Calculated properties

In2AlGaO6 (R3)
functional: PBE+D3(BJ)
heat of formation: -1.99 eV atom⁻¹

cubic Na₃Li₅Se₄ (#215)
functional: DFT (PBE)
ε∞ (isotropic average): 4.142
polarization-averaged long-wavelength refractive index: 2.035
birefringence n∥ − n⊥ relative to the optic axis: 0.000

tetragonal MgZn₃O₄ (#121), neutral antisite magnesium on the zinc sublattice (Mg_Zn) (site 1 of 2), 32-atom supercell, referenced to the pure elements
functional: SevenNet-l3i5 (machine-learned potential)
formation enthalpy: -2.35 eV

rhombohedral InGaS₂ (#160)
functional: LDA (VWN)
calculated bandgap energy: 0.71 eV